At the r2SCAN+rVV10 level, the reaction O-H* + RuCpEt(CO)2 → O-RuEt(CO)2* + CpH (RuCpEt(CO)2 = dicarbonyl(cyclopentadienyl)(ethyl)ruthenium) at a full inhibitor layer of (dimethylamino)trimethylsilane (bound by SiMe3(NMe2) + H* → SiC3H9* + C2H7N; 2.8 per nm²) on amorphous SiO2 with 4.1 OH per nm² (1.45 nm² cell) (remark: an unconfirmed saddle; one patch of a glass that a learned potential made; the slab has a lower form) shows a Bader net atomic charge of the reacting O at the saddle point of -1.56 e, a Bader net atomic charge of the reacting H at the saddle point of 0.09 e, a Bader net atomic charge of the reacting Ru at the saddle point of 0.97 e and a Bader net atomic charge of the reacting C at the saddle point of 0.00 e.